DFT results

Calculations on Na₂CoSe₂ in No. 72 with r²SCAN yield a calculated density of 3.81 g/cc, a decomposition energy (negative if stable) of -15 meV per atom and a cohesive energy of 3.29 eV/atom.
With GGA-PBE, we obtain for Sm₂RhPd₃In₂ in No. 224 a calculated density of 9.84 g/cc, a decomposition energy (negative if stable) of 45 meV per atom and a density of states at the Fermi level of 0.65 per eV per atom.